When NaCl-type sodium bromide is calculated with hybrid DFT (HSE06), the computed smallest direct gap is 5.291 eV. Measurements on NaBr (Fm-3m) find a band gap of 7.7 eV (single crystal).
We ran HSE06+D3(BJ) on zinc gallium telluride (Ama2) (remark: doubtful: it includes the strain energy of another functional's geometry) and found that its energy relative to the I-4 order is 17.07 meV/atom.
When ordered BaZr$_{0.5}$Ti$_{0.5}$O$_{3}$ (P4/mmm) (uniaxial [110] strain of -1.6%) is calculated with SevenNet-l3i5 (machine-learned potential), the energy relative to the unstrained cell is 2.700 meV/atom and the uniaxial stress, positive in tension is -3.783 GPa.
We ran SevenNet-0 (machine-learned potential) on Zr$_{3}$Si$_{3}$N$_{8}$ (R$\bar{3}$m) and found that its formation energy is -1.02 eV per atom.
We ran DFT (PBE) on ordered AlP$_{0.5}$Sb$_{0.5}$ (P$\bar{4}$m2) (uniaxial [100] strain of +1.2%) and found that its volume is 25.3 Å³ per atom.
When ordered Sn$_{0.25}$Ge$_{0.5}$Si$_{0.25}$O$_{2}$ (Imm2) (at a pressure of 12 GPa) is calculated with mBJ, the electron effective mass is 0.35 electron masses.
When Co$_{3}$Au$_{3}$Al$_{2}$ (Fmmm) is calculated with PW91, the density of states within about 0.2 eV of the Fermi level is 0.815 states/eV per atom, the spin polarisation near the Fermi level is -71.10 % and the largest spin moment on one atom is 1.200 μB.
We ran DFT (PBEsol) on ordered Hf$_{0.25}$Zr$_{0.75}$O$_{2}$ (Amm2) (under +1.8% shear between [001] and [010]) (remark: doubtful) and found that its hole mass (harmonic mean over directions) is 1.716 m_e.
We ran DFT (PBE) on PdSn$_{4}$ (Ccce) ((100)-plane biaxial strain: -1.5%) and found that its energy relative to the unstrained cell is 3.492 meV/atom and its mean in-plane stress, positive in tension is -1.519 GPa.
We ran DFT (LDA) on In$_{2}$Si$_{3}$O$_{9}$ (P6$_{3}$/mcm) and found that its computed smallest direct gap is 2.352 eV.
When a nanosheet of WSeTe is calculated with hybrid DFT (HSE06) (remark: doubtful), the electron affinity is 3.14 eV.
We ran DFT (PBEsol) on Ag7In5 (Imm2) (+2.4% uniaxial strain along [100], other dimensions held) and found that its computed band gap is 0.00 eV.
When In$_{2}$AlP$_{2}$As (P3m1) is calculated with DFT (r2SCAN), the elastic constant C33 is 140.2 GPa, the elastic constant C44 is 32.47 GPa, the Poisson's ratio (Hill average) is 0.279, the Vickers hardness (empirical estimate) is 5.522 GPa, the longitudinal speed of sound in a polycrystal is 5.204 km/s and the transverse speed of sound in a polycrystal is 2.882 km/s.
When wurtzite AlP (P63mc) (-3.6% biaxial strain in the (11-20) plane) is calculated with DFT (r2SCAN), the energy relative to the unstrained cell is 30.57 meV/atom and the mean in-plane stress, positive in tension is -6.569 GPa.
When Ga4SbP4As (R3m) is calculated with DFT (LDA), the formation energy is -0.14 eV per atom.
When TiWRu$_{2}$ (Pmma) is calculated with DFT (PBE), the formation energy is -0.29 eV per atom.